Computed values

* TlInSe2 (C2/c): r2SCAN+rVV10 formation enthalpy -0.64 eV atom⁻¹
* PdAuRe2N4 (Pmma): DFT (r2SCAN) average volume per atom 11.4 Å³ per atom
* Hf₂OsBi (P4/mmm): DFT (r2SCAN) net magnetic moment μ 0.00 μB per atom
* CdSiN₂(110) (Pna2₁): DFT (r2SCAN) (remark: may be polar) surface energy 1.92 J m-2
* rock-salt ScSb (Fm-3m): DFT (r2SCAN) net magnetic moment μ 0.00 μB per atom
* Al₂TeO₆ (P4₂/mnm), neutral vacancy on the O sublattice (V_{O}): r2SCAN with the RPA's correction O vacancy formation energy with RPA correction 3.60 eV
* LiMnPd₁₄S₁₆ (Cm): DFT (r2SCAN) modulus of rigidity 30 GPa, E 83 GPa
* La₇SbO₁₂ (R-3): r2SCAN+rVV10 bulk modulus K 118 GPa
* RhZr₂Te₆ (C2/m): DFT (r2SCAN) bulk modulus K 19 GPa
* η2-CuAl(201) (C2/m): DFT (r2SCAN) surface energy 1.48 J m-2
* MgRh₃Ga₂ (P-3m1): DFT (r2SCAN) net magnetic moment μ 0.00 μB per atom
* potassium bismuthate (R-3): HSEsol average volume per atom 16.5 Å³ per atom
* Ta₉Sn₃N₄ (P6₃/mcm): DFT (PBEsol) formation enthalpy -0.71 eV atom⁻¹
* ordered Mg₀.₇₅Zn₀.₂₅S (Pmn2₁): r2SCAN, averaged at 300 K, over all directions avg. m_h* 1.55 m_e
* LiSm₂FeO₆ (P2₁/c): r2SCAN+U (remark: 4f moments left out) largest local moment 2.67 Bohr magnetons, net magnetization 0.00 T, FM stabilisation energy against the most favourable competing order -4 meV per magnetic atom
* aluminium nitride (P4₂/mnm): DFT (r2SCAN) mean specific surface energy of the Wulff polyhedron 2.07 J m-2, surface area fraction of the dominant form on the equilibrium crystal shape 56 %, flatness of the equilibrium crystal shape 1, equilibrium crystal shape (ECS) elongation 1.46, Wulff shape sphericity Ψ 0.87, energy of formation of a 5 nm nanocrystal -1.406 eV atom⁻¹